When SiMeCl3 adsorbed on bare anatase TiO2(101) (not dissociated, surface concentration 0.86E14 cm-2) is calculated with r2SCAN+rVV10 (remark: not checked against measurements; at best metastable, as a reacted form is lower in r2SCAN+rVV10), the adsorption energy (negative if bound) is -0.81 eV.
When the gas-phase reaction SbBr3 + HF → SbFBr2 + HBr is calculated with transition-state theory on r2SCAN-D4//PBE0-D3(BJ) (remark: not checked against measurements; the barrier from the reactants' complex may be much higher), the log10 of the rate per molecule in s⁻¹ under 100 Pa of the co-reactant (200 °C) is -1.6, the log10 of the rate per molecule in s⁻¹ under 100 Pa of the co-reactant (300 °C) is -0.8 and the log10 of the rate per molecule in s⁻¹ under 100 Pa of the co-reactant (400 °C) is -0.2.
We ran detailed balance with unit sticking on r2SCAN+rVV10//rev-vdW-DF2 on EtCpH adsorbed on the Ru(0001) surface (EtCpH: 1-ethylcyclopentadiene) (remark: the same calculation in rev-vdW-DF2 missed its lab check on binding energies) and found that its log10 of the desorption rate constant in s⁻¹ (200 °C) is -11.8, its log10 of the desorption rate constant in s⁻¹ (300 °C) is -6.5 and its log10 of the desorption rate constant in s⁻¹ (400 °C) is -2.8.
We ran rev-vdW-DF2//r2SCAN+rVV10 on the reaction O-H* + SiH2(NEt2)2 → O-SiH(NEt2)2* + H2 (SiH2(NEt2)2 = bis(diethylamino)silane) on non-crystalline SiO2 with 4.1 surface OH groups per square nanometer (cell footprint 1.45 nm²) (remark: r2SCAN+rVV10 missed its lab check on barriers; one patch of a glass that a learned potential made; the adsorbed and transition states count from slightly different forms of the surface; the slab has a lower form) and found that its activation barrier (from the adsorbed state) is 1.36 eV.